initially bare Ge(100), with buckled dimers (p(2×2)), after adsorbing 6.3 Cl per nm², 1.28 nm² cell by r2SCAN+rVV10 (remark: from a provisional projection) => mean ICOHP of the intact back bonds to Ge before the modification (surface Ge bonded to 1 Cl of the added atoms) -4.86 eV, mean ICOHP of the intact back bonds to Ge after the modification (surface Ge bonded to 1 Cl of the added atoms) -4.99 eV
2×1-reconstructed Si0.5Ge0.5(100) surface, one H per dimer atom, after 0.8 H per square nanometre are replaced by Cl, periodic surface cell, 1.23 nm² in area by r2SCAN+rVV10 (remark: from a provisional projection; one random arrangement of the alloy) => mean ICOHP of the intact back bonds to Ge before the modification (surface Si bonded to 1 Cl of the added atoms) -5.31 eV, mean ICOHP of the intact back bonds to Ge after the modification (surface Si bonded to 1 Cl of the added atoms) -5.29 eV